Relaxed structures from a DFT study of Ba on Zn's site in Zn2SnO4 (P4122)

They can include metastable forms and reference structures, such as a clean host or a free molecule. Learned potentials proposed many of the starting structures, and made any amorphous part.

A periodic cell (BaO64Sn16Zn31, charge +1, net moment 1 μB), relaxed in DD-RSH-CAM with forces of up to 0.20 eV/Å left:
112
Lattice="6.133 6.133 -8.6148 6.133 -6.133 -8.6148 -6.133 6.133 -8.6148" pbc="T T T"
O 6.028 4.575 -23.647
O 4.553 3.202 -21.642
O 4.567 6.05 -21.621
Zn 6.109 4.624 -21.488
Sn 3.074 4.681 -21.518
O 7.749 3.117 -21.41
Zn 4.564 7.683 -20.451
O 2.94 4.549 -19.483
Sn 7.582 3.046 -19.374
O 6.203 4.511 -19.387
O 2.943 1.591 -19.322
O 6.224 1.565 -19.329
O 9.064 1.56 -19.285
O 2.931 7.733 -19.282
Zn 4.585 4.589 -18.29
O 1.601 0.115 -17.252
O 7.71 0.072 -17.268
Sn 3.14 1.447 -17.303
Sn 9.159 1.443 -17.259
O 1.607 2.899 -17.335
O 7.71 2.926 -17.33
O 1.586 6.226 -17.285
O 1.598 9.063 -17.338
O 4.594 0.074 -17.227
O 10.666 0.098 -17.189
Zn 6.148 1.388 -17.225
O 4.579 2.955 -17.16
O 4.562 6.236 -17.184
Zn 0.008 7.53 -17.238
Sn 3.072 7.585 -17.232
Zn 1.563 4.592 -16.181
Zn 7.627 4.604 -16.198
Zn 1.556 10.696 -16.159
O -0.432 1.503 -15.45
O 3.433 1.543 -15.302
O 9.285 1.615 -15.208
O 3.219 7.719 -15.189
Zn 10.666 -0.123 -15.12
Zn 4.78 0.01 -15.078
O 6.101 1.604 -15.127
Sn 4.737 3.089 -15.1
O -0.106 4.475 -15.057
Zn -1.372 6.158 -15.074
Zn 4.737 6.154 -15.082
O -0.072 7.706 -15.132
Sn -1.431 9.181 -15.072
O 6.034 -1.569 -15.013
O 3.183 4.5 -14.96
O 6.047 4.593 -15.026
O 3.185 -1.608 -14.935
Ba 1.431 1.497 -14.042
Zn 7.671 1.558 -13.976
Zn 1.572 7.678 -14.007
O -1.614 3.18 -13.102
O 4.587 -2.96 -13.026
O 4.521 3.201 -13.034
O -1.561 6.033 -12.988
O 4.589 6.057 -12.982
Sn 3.108 -1.554 -12.859
Zn 6.141 -1.38 -12.919
O 4.526 -0.104 -12.948
O 7.727 -0.086 -12.869
Sn -3.068 4.7 -12.91
Sn 3.094 4.739 -12.895
Zn 6.15 4.747 -12.923
Zn 0.018 4.779 -12.901
O 1.601 6.088 -12.874
O 7.743 -2.921 -12.821
O 7.73 3.221 -12.815
O 1.563 -0.343 -12.654
O 1.56 3.431 -12.678
Zn -1.515 7.674 -11.853
Zn 4.573 7.677 -11.857
Zn 4.593 1.552 -11.838
O -3.192 4.543 -10.876
O 6.246 -4.553 -10.777
Sn 7.607 -3.056 -10.777
O 2.98 -1.685 -10.82
O 6.244 -1.578 -10.817
Zn 7.534 0.008 -10.769
O 0.106 1.616 -10.756
Sn 7.589 3.073 -10.769
O 0.08 4.589 -10.77
O 2.971 4.59 -10.829
O 6.241 4.572 -10.809
Zn 1.395 6.143 -10.775
Zn 1.361 -0.034 -10.704
O 2.932 1.64 -10.661
O 6.231 1.588 -10.72
Sn 1.458 3.135 -10.689
Zn 4.603 -1.531 -9.706
Zn -1.542 4.578 -9.684
Zn 4.599 4.561 -9.698
Zn 6.107 -4.783 -8.826
O 1.573 0.108 -8.679
O 1.597 2.93 -8.675
O 4.482 -3.19 -8.555
O 4.562 0.091 -8.557
Zn -0.005 1.42 -8.617
Sn 3.077 1.448 -8.618
O -1.591 2.931 -8.509
O 4.552 2.931 -8.503
Zn 1.519 4.587 -7.529
O 3.22 1.594 -6.568
Sn 4.495 -2.948 -6.542
O -0.081 1.595 -6.518
Sn -1.452 3.073 -6.464
O 3.121 -1.504 -6.365
O 3.183 4.514 -6.35
Zn 1.552 1.558 -5.392
O 1.591 -0.074 -4.254
Zn 1.441 -0.005 -2.175

A periodic cell (BaO64Sn16Zn31), relaxed in DD-RSH-CAM:
112
Lattice="6.133 6.133 -8.6148 6.133 -6.133 -8.6148 -6.133 6.133 -8.6148" pbc="T T T"
O 4.542 3.201 -21.652
O 4.561 6.043 -21.589
Zn 6.091 4.625 -21.49
Sn 3.066 4.691 -21.532
O 7.751 3.102 -21.411
O 2.929 4.55 -19.491
Sn 7.572 3.04 -19.373
O 6.193 4.502 -19.382
O 2.938 1.595 -19.33
O 6.21 1.563 -19.343
O 9.048 1.558 -19.287
O 2.933 7.733 -19.282
Zn 4.572 4.591 -18.299
O 1.616 0.107 -17.263
O 7.696 0.076 -17.28
Sn 3.142 1.452 -17.312
O 1.64 2.925 -17.338
O 7.692 2.915 -17.336
O 1.586 6.23 -17.283
O 1.6 9.066 -17.34
O 4.595 0.073 -17.242
O 10.634 0.06 -17.239
Zn 6.147 1.39 -17.231
Sn 9.172 1.438 -17.249
O 4.589 2.963 -17.172
O 4.56 6.238 -17.185
Sn 3.072 7.588 -17.234
Zn 1.553 4.591 -16.168
Zn 7.67 4.577 -16.19
Zn 1.558 10.706 -16.16
O -0.388 1.545 -15.375
O 3.467 1.54 -15.333
O 9.235 1.617 -15.21
O 3.219 7.72 -15.189
Zn 4.787 0.007 -15.09
Zn 10.756 -0.042 -15.131
O 6.101 1.601 -15.129
Sn 4.745 3.092 -15.112
O -0.106 4.516 -15.058
Zn -1.38 6.135 -15.09
Zn 4.741 6.151 -15.082
O -0.086 7.711 -15.139
Sn -1.441 9.198 -15.089
O 6.04 -1.571 -15.016
O 9.334 -1.592 -14.969
O 3.197 4.512 -14.961
O 6.06 4.593 -15.03
O -0.091 10.695 -15.032
O 3.191 -1.614 -14.933
Ba 1.499 1.498 -14.002
Zn 7.679 1.558 -13.988
Zn 1.558 7.678 -14.017
O -1.613 3.191 -13.073
O 4.586 -2.968 -13.023
O 4.514 3.196 -13.045
O -1.571 6.039 -12.991
O 4.591 6.059 -12.977
Sn 3.101 -1.562 -12.857
Zn 6.136 -1.382 -12.916
O 4.517 -0.107 -12.95
O 7.712 -0.087 -12.867
Sn 3.091 4.742 -12.894
Zn 6.151 4.742 -12.924
Zn 0.008 4.784 -12.917
O 1.602 6.099 -12.879
O 7.735 -2.924 -12.819
O 7.721 3.219 -12.817
O 1.541 3.465 -12.675
O 1.546 -0.387 -12.631
Zn -1.526 7.673 -11.866
Zn -1.559 1.559 -11.848
Zn 4.591 1.552 -11.841
Zn 4.578 7.671 -11.82
O -3.2 4.541 -10.882
Sn 7.59 -3.058 -10.769
O 2.972 -1.693 -10.821
O 6.235 -1.574 -10.818
Zn 7.535 0.004 -10.769
Sn 7.588 3.071 -10.773
O 0.074 4.594 -10.765
O 2.964 4.588 -10.834
O 6.238 4.56 -10.821
Zn 1.391 6.147 -10.778
O 6.236 -4.553 -10.72
Zn 1.354 -0.045 -10.696
O 0.107 1.615 -10.741
O 2.926 1.639 -10.667
O 6.231 1.584 -10.724
Sn 1.453 3.14 -10.697
Zn 4.591 -1.544 -9.695
Zn -1.553 4.579 -9.695
Zn 4.591 4.572 -9.705
Zn 6.088 -4.778 -8.696
O 1.581 0.102 -8.671
O 1.596 2.936 -8.679
O 4.441 -3.163 -8.571
O 4.559 0.1 -8.573
Zn -0.002 1.414 -8.617
Zn 6.137 1.401 -8.623
Sn 3.076 1.456 -8.623
O -1.592 2.932 -8.51
O 4.551 2.928 -8.515
Zn 1.541 4.604 -7.53
O 3.21 1.601 -6.573
Sn 4.57 -3.031 -6.534
O -0.08 1.592 -6.52
Sn -1.446 3.07 -6.465
O 3.164 -1.546 -6.37
Zn 1.555 1.554 -5.388
Sn 3.07 -1.447 -4.312
O 1.592 -0.08 -4.258
Zn 1.415 -0.003 -2.159

A periodic cell (BaO64Sn16Zn31, charge +1, net moment 1 μB), relaxed in DD-RSH-CAM:
112
Lattice="6.133 6.133 -8.6148 6.133 -6.133 -8.6148 -6.133 6.133 -8.6148" pbc="T T T"
O 6.047 4.566 -23.621
O 4.512 3.181 -21.657
O 4.568 6.03 -21.593
Zn 6.008 4.535 -21.504
O 7.749 3.15 -21.415
Zn 4.566 7.689 -20.463
O 2.932 4.553 -19.502
O 6.211 1.579 -19.354
Sn 7.581 3.034 -19.364
O 6.231 4.539 -19.434
O 2.932 1.596 -19.329
O 9.058 1.577 -19.297
O 2.932 7.732 -19.285
Zn 4.561 4.601 -18.305
O 1.616 0.105 -17.252
O 7.699 0.087 -17.292
Sn 9.178 1.446 -17.252
Sn 3.135 1.46 -17.312
O 1.639 2.932 -17.348
O 7.695 2.93 -17.339
O 1.587 6.229 -17.287
O 1.6 9.066 -17.339
O 4.592 0.081 -17.236
O 10.641 0.069 -17.235
Zn 6.147 1.395 -17.232
O 4.594 2.969 -17.182
O 4.569 6.241 -17.197
Zn 0.009 7.534 -17.238
Sn 3.072 7.586 -17.238
Zn 1.555 4.591 -16.171
Zn 7.676 4.572 -16.151
Zn 1.552 10.698 -16.17
O -0.353 1.563 -15.359
O 3.439 1.557 -15.327
O 9.251 1.617 -15.213
O 3.222 7.728 -15.192
Zn 4.78 0.015 -15.103
Zn 10.754 -0.026 -15.131
O 6.091 1.599 -15.133
Sn 4.739 3.095 -15.115
O -0.102 4.527 -15.06
Zn -1.379 6.142 -15.085
Zn 4.744 6.149 -15.083
O -0.086 7.726 -15.139
Sn -1.452 9.204 -15.102
O 6.031 -1.563 -15.017
O 9.332 -1.583 -14.978
O 3.201 4.521 -14.969
O 6.057 4.589 -15.022
O 3.18 -1.617 -14.902
Ba 1.504 1.429 -13.978
Zn 7.679 1.571 -13.998
Zn 1.558 7.67 -14.03
O -1.609 3.185 -13.072
O 4.504 3.185 -13.048
O -1.568 6.036 -12.992
O 4.592 6.044 -12.981
Sn 3.185 -1.639 -12.851
Zn 6.158 -1.374 -12.931
Sn 9.179 -1.435 -12.931
O 4.476 -0.107 -12.947
O 7.707 -0.072 -12.874
Sn -3.059 4.683 -12.922
Sn 3.088 4.733 -12.905
Zn 6.158 4.74 -12.923
Zn 0.008 4.778 -12.927
O 1.603 6.1 -12.879
O 7.727 -2.918 -12.824
O 7.721 3.218 -12.82
O 1.543 3.432 -12.702
O 1.499 -0.429 -12.559
Zn -1.544 7.653 -11.863
Zn 4.591 1.564 -11.829
Zn 4.605 7.625 -11.81
O -3.201 4.542 -10.878
Sn 7.584 -3.054 -10.775
O 2.95 -1.649 -10.838
O 6.224 -1.57 -10.834
Zn 7.532 0.008 -10.769
O 0.116 1.598 -10.752
Sn 7.586 3.071 -10.776
O 0.075 4.593 -10.778
O 2.956 4.578 -10.846
O 6.237 4.562 -10.821
Zn 1.389 6.144 -10.781
O 6.244 -4.559 -10.715
O 2.901 1.606 -10.669
O 6.225 1.585 -10.724
Sn 1.447 3.138 -10.707
Zn 1.364 -0.027 -10.565
Zn 4.603 -1.531 -9.682
Zn -1.553 4.589 -9.705
Zn 4.589 4.582 -9.715
Zn 6.099 -4.777 -8.693
O 1.591 2.94 -8.686
O 4.447 -3.156 -8.571
O 1.581 0.111 -8.611
O 4.557 0.11 -8.573
Zn -0.005 1.434 -8.602
Sn 3.078 1.469 -8.613
O -1.591 2.939 -8.518
O 4.548 2.938 -8.523
Zn 1.539 4.615 -7.539
O 3.212 1.608 -6.572
Sn 4.582 -3.022 -6.532
O -0.076 1.591 -6.522
Sn -1.435 3.065 -6.483
O 3.172 -1.546 -6.364
Zn 1.558 1.55 -5.385
O -1.502 3.12 -4.411
O 1.598 -0.08 -4.258
Zn 1.421 -0.007 -2.16

A periodic cell (BaO64Sn16Zn31, charge +2), relaxed in DD-RSH-CAM with forces of up to 0.10 eV/Å left:
112
Lattice="6.133 6.133 -8.6148 6.133 -6.133 -8.6148 -6.133 6.133 -8.6148" pbc="T T T"
O 6.058 4.65 -23.591
O 4.541 3.191 -21.645
O 4.651 6.057 -21.641
Sn 3.092 4.707 -21.53
O 7.743 3.232 -21.415
Zn 6.056 4.5 -21.442
Zn 4.542 7.699 -20.434
O 2.968 4.556 -19.502
Sn 7.59 3.045 -19.359
O 6.241 4.55 -19.421
O 2.931 1.58 -19.298
O 6.227 1.581 -19.343
O 9.076 1.601 -19.299
O 2.928 7.731 -19.281
Zn 4.575 4.584 -18.271
O 1.601 2.928 -17.371
O 7.711 0.094 -17.285
Sn 3.088 1.452 -17.255
Sn 9.176 1.458 -17.268
O 7.728 2.943 -17.328
O 1.583 6.224 -17.284
O 1.598 9.061 -17.338
O 1.563 0.111 -17.226
O 4.557 0.078 -17.203
O 10.677 0.105 -17.208
Zn 6.122 1.386 -17.223
O 4.569 6.235 -17.188
Zn 0.014 7.535 -17.238
Sn 3.071 7.577 -17.232
O 4.559 2.932 -17.143
Zn 1.547 4.578 -16.171
Zn 1.568 10.674 -16.186
Zn 7.607 4.601 -16.141
O -0.151 1.731 -15.393
Zn 10.634 -0.07 -15.181
O 3.275 1.55 -15.229
O 9.354 1.611 -15.211
O 3.214 7.731 -15.186
Zn 4.734 0.008 -15.084
O 6.061 1.58 -15.129
Sn 4.672 3.052 -15.078
O -0.132 4.569 -15.062
Zn 4.729 6.125 -15.076
O -0.058 7.767 -15.12
Sn -1.427 9.227 -15.09
O 9.328 -1.59 -14.974
O 3.182 4.519 -14.98
O 6.013 4.548 -15.02
Zn -1.365 6.209 -15.045
O 3.187 -1.605 -14.905
Ba 1.085 1.092 -14.003
Zn 7.663 1.579 -13.998
Zn 1.58 7.662 -14.007
O -1.604 3.183 -13.103
Zn 6.214 -1.37 -12.962
O 4.524 3.181 -13.025
O -1.572 6.03 -12.978
O 4.549 6.013 -12.986
Sn 3.23 -1.606 -12.854
O 4.581 -0.135 -12.945
O 7.767 -0.057 -12.883
Zn 0.007 4.728 -12.924
Sn 3.054 4.669 -12.928
Zn 6.126 4.726 -12.929
O 1.579 6.056 -12.881
O 7.759 -2.899 -12.836
O 7.73 3.213 -12.819
O 1.56 3.266 -12.772
O 1.771 -0.107 -12.615
Zn 4.602 7.608 -11.868
Zn 4.581 1.544 -11.837
Zn -1.547 7.643 -11.832
O -3.202 4.541 -10.872
O 2.933 4.56 -10.862
O 6.253 -4.552 -10.787
Sn 7.615 -3.049 -10.796
O 2.945 -1.601 -10.845
O 6.248 -1.57 -10.841
Zn 7.534 0.013 -10.767
O 0.112 1.562 -10.774
Sn 7.578 3.07 -10.773
O 0.079 4.556 -10.807
O 6.237 4.571 -10.818
Zn 1.384 6.123 -10.787
O 6.226 1.583 -10.72
Sn 1.455 3.086 -10.749
Zn 1.386 -0.034 -10.563
O 2.934 1.603 -10.63
Zn 4.64 -1.492 -9.695
Zn -1.544 4.588 -9.696
Zn 4.584 4.574 -9.734
Zn 6.096 -4.759 -8.831
O 1.583 2.934 -8.706
O 4.522 -3.183 -8.552
O 1.582 0.12 -8.605
Zn -0.006 1.431 -8.6
Sn 3.084 1.482 -8.591
O 4.564 0.114 -8.546
O -1.592 2.93 -8.521
O 4.559 2.967 -8.502
Zn 1.513 4.589 -7.561
O 3.234 1.626 -6.551
Sn 4.523 -2.908 -6.54
O -0.077 1.574 -6.518
Sn -1.429 3.052 -6.488
O 3.111 -1.512 -6.357
O -0.1 4.561 -6.416
Zn 1.555 1.555 -5.388
O -1.511 3.11 -4.423
Sn 3.053 -1.434 -4.292
O 1.577 -0.079 -4.262
Zn 1.434 -0.004 -2.184

A periodic cell (BaO64Sn16Zn31, charge +2), relaxed in DD-RSH-CAM with forces of up to 0.21 eV/Å left:
112
Lattice="6.133 6.133 -8.6148 6.133 -6.133 -8.6148 -6.133 6.133 -8.6148" pbc="T T T"
O 6.028 4.567 -23.625
O 4.519 3.175 -21.65
O 4.565 6.03 -21.612
Zn 6.018 4.528 -21.514
O 7.743 3.163 -21.414
Zn 4.558 7.682 -20.452
O 2.941 4.548 -19.49
Sn 7.588 3.039 -19.366
O 6.237 4.549 -19.448
O 2.936 1.59 -19.327
O 6.221 1.582 -19.343
O 9.073 1.58 -19.287
O 2.93 7.734 -19.283
Zn 4.57 4.602 -18.297
O 7.716 0.087 -17.282
Sn 3.138 1.453 -17.313
Sn 9.169 1.457 -17.255
O 1.611 2.907 -17.342
O 7.711 2.94 -17.335
O 1.59 6.226 -17.288
O 1.602 9.061 -17.337
O 1.608 0.113 -17.24
O 4.594 0.08 -17.228
O 10.682 0.107 -17.177
Zn 6.146 1.392 -17.228
O 4.586 2.965 -17.173
O 4.575 6.24 -17.196
Zn 0.014 7.531 -17.238
Sn 3.077 7.584 -17.235
Zn 1.566 4.595 -16.184
Zn 7.637 4.599 -16.163
Zn 1.55 10.689 -16.169
O -0.4 1.505 -15.43
O 3.428 1.556 -15.311
O 9.288 1.614 -15.208
O 3.222 7.726 -15.189
Zn 10.657 -0.112 -15.109
Zn 4.779 0.013 -15.096
O 6.094 1.602 -15.133
Sn 4.74 3.099 -15.105
O -0.098 4.474 -15.06
Zn -1.372 6.156 -15.073
Zn 4.743 6.152 -15.085
O -0.075 7.713 -15.133
Sn -1.448 9.179 -15.092
O 6.029 -1.56 -15.013
O 3.187 4.506 -14.965
O 6.049 4.594 -15.02
O 3.174 -1.612 -14.905
Ba 1.468 1.483 -14.013
Zn 7.668 1.569 -13.98
Zn 1.57 7.669 -14.025
O -1.612 3.173 -13.1
O 4.51 3.186 -13.04
O -1.558 6.025 -12.994
O 4.592 6.047 -12.987
Sn 3.183 -1.621 -12.854
Zn 6.159 -1.371 -12.932
Sn 9.181 -1.45 -12.913
O 4.48 -0.098 -12.946
O 7.717 -0.075 -12.872
Sn -3.066 4.694 -12.91
Sn 3.098 4.735 -12.9
Zn 6.154 4.742 -12.922
Zn 0.016 4.774 -12.911
O 1.603 6.093 -12.876
O 7.731 -2.919 -12.823
O 7.727 3.221 -12.815
O 1.56 3.42 -12.696
O 1.511 -0.386 -12.586
Zn -1.533 7.648 -11.856
Zn 4.594 1.566 -11.822
Zn 4.599 7.636 -11.845
O -3.193 4.541 -10.875
O 6.252 -4.56 -10.767
Sn 7.598 -3.053 -10.781
O 2.953 -1.645 -10.836
O 6.233 -1.574 -10.832
Zn 7.531 0.012 -10.767
O 0.116 1.603 -10.766
Sn 7.584 3.075 -10.769
O 0.081 4.591 -10.78
O 2.966 4.589 -10.832
O 6.242 4.574 -10.81
Zn 1.393 6.144 -10.78
O 2.911 1.613 -10.66
O 6.228 1.587 -10.719
Sn 1.456 3.135 -10.698
Zn 1.352 -0.015 -10.577
Zn 4.611 -1.518 -9.698
Zn -1.545 4.586 -9.695
Zn 4.603 4.568 -9.708
Zn 6.125 -4.781 -8.816
O 1.59 2.936 -8.681
O 4.484 -3.174 -8.557
O 1.575 0.118 -8.625
O 4.562 0.099 -8.558
Zn -0.006 1.446 -8.596
Sn 3.082 1.463 -8.609
O -1.588 2.938 -8.517
O 4.55 2.941 -8.514
Zn 1.518 4.6 -7.537
O 3.216 1.597 -6.567
Sn 4.508 -2.954 -6.537
O -0.078 1.595 -6.52
Sn -1.439 3.068 -6.481
O 3.133 -1.51 -6.364
O 3.178 4.518 -6.355
Zn 1.552 1.551 -5.388
O -1.509 3.132 -4.412
O 1.596 -0.078 -4.257
Zn 1.448 -0.008 -2.181

A periodic cell (BaO64Sn16Zn31, charge +2, net moment 2 μB), relaxed in HSE06 with forces of up to 0.13 eV/Å left:
112
Lattice="6.133 6.133 -8.6148 6.133 -6.133 -8.6148 -6.133 6.133 -8.6148" pbc="T T T"
O 6.051 4.574 -23.628
O 4.546 3.196 -21.637
O 4.57 6.051 -21.59
Zn 6.053 4.559 -21.527
O 7.732 3.122 -21.431
Zn 4.57 7.693 -20.446
O 2.934 4.557 -19.478
Sn 7.597 3.015 -19.389
O 6.198 4.537 -19.432
O 2.936 1.59 -19.341
O 6.201 1.575 -19.342
O 9.073 1.552 -19.287
O 2.938 7.722 -19.293
Zn 4.516 4.614 -18.276
O 1.601 0.097 -17.259
O 7.721 0.067 -17.278
Sn 3.138 1.441 -17.312
O 1.602 2.906 -17.333
O 7.672 2.948 -17.338
O 1.586 6.209 -17.287
O 1.594 9.069 -17.328
O 4.601 0.062 -17.233
O 10.668 0.071 -17.22
Zn 6.138 1.378 -17.231
Sn 9.143 1.483 -17.236
O 4.592 2.978 -17.198
O 4.579 6.229 -17.191
Zn 0.017 7.521 -17.238
Sn 3.071 7.583 -17.234
Zn 1.573 4.59 -16.175
Zn 7.662 4.595 -16.167
Zn 1.558 10.698 -16.169
O -0.401 1.461 -15.489
O 3.434 1.553 -15.313
O 9.25 1.608 -15.195
O 3.223 7.717 -15.176
Zn 10.693 -0.072 -15.075
Zn 4.779 0.018 -15.088
O 6.108 1.598 -15.144
Sn 4.746 3.1 -15.111
O -0.073 4.471 -15.059
Zn -1.352 6.135 -15.083
Zn 4.755 6.159 -15.079
O -0.062 7.703 -15.139
Sn -1.432 9.186 -15.091
O 9.326 -1.591 -14.978
O 6.039 -1.548 -15.005
O 3.196 4.523 -14.976
O 6.071 4.604 -15.028
O 3.167 -1.596 -14.917
Ba 1.444 1.463 -14.018
Zn 7.663 1.572 -13.977
Zn 1.572 7.661 -14.032
O -1.587 3.161 -13.091
O 4.604 -2.979 -13.009
O 4.531 3.196 -13.032
O -1.546 6.038 -12.999
O 4.608 6.071 -12.979
Sn 3.124 -1.586 -12.852
Zn 6.134 -1.356 -12.923
Sn 9.183 -1.431 -12.911
O 4.465 -0.077 -12.944
O 7.7 -0.062 -12.867
Sn -3.054 4.69 -12.923
Sn 3.105 4.744 -12.898
Zn 0.022 4.775 -12.917
Zn 6.164 4.751 -12.93
O 1.602 6.105 -12.867
O 7.726 -2.922 -12.833
O 7.723 3.22 -12.831
O 1.563 3.43 -12.691
O 1.448 -0.398 -12.552
Zn -1.537 7.655 -11.868
Zn 4.587 1.575 -11.831
Zn 4.589 7.658 -11.836
O -3.186 4.545 -10.872
Sn 7.584 -3.051 -10.783
O 2.958 -1.667 -10.817
O 6.216 -1.565 -10.833
Zn 7.517 0.016 -10.767
Sn 7.59 3.067 -10.775
O 0.068 4.6 -10.774
O 2.983 4.601 -10.811
O 6.239 4.574 -10.819
Zn 1.382 6.138 -10.778
O 6.225 -4.567 -10.72
O 0.101 1.605 -10.743
O 2.919 1.616 -10.667
O 6.211 1.586 -10.72
Sn 1.45 3.14 -10.693
Zn 1.383 -0.009 -10.621
Zn 4.6 -1.52 -9.7
Zn 4.622 4.509 -9.746
Zn -1.552 4.573 -9.696
Zn 6.116 -4.739 -8.762
O 1.575 0.098 -8.651
O 1.594 2.939 -8.662
O 4.456 -3.159 -8.584
O 4.573 0.086 -8.56
Zn -0.002 1.434 -8.602
Sn 3.087 1.453 -8.604
O -1.584 2.941 -8.52
O 4.562 2.944 -8.525
Zn 1.526 4.594 -7.52
O 3.218 1.594 -6.553
Sn 4.556 -3.009 -6.544
O -0.061 1.594 -6.518
Sn -1.437 3.073 -6.471
O 3.161 -1.53 -6.382
Zn 1.559 1.555 -5.388
O 1.599 -0.064 -4.256
Zn 1.44 -0.009 -2.173
